First-principles data

When cyclo-CH₂CH₂CH₂CH₂CH₂CH₂ adsorbed on Ru(101̄5) is calculated with rev-vdW-DF2, the shortest bond from adsorbate C to surface Ru is 2.49 Å, the shortest bond from adsorbate H to surface Ru is 1.99 Å, the C-C bond length within the adsorbate is 1.53 Å and the C-H bond length within the adsorbate is 1.15 Å.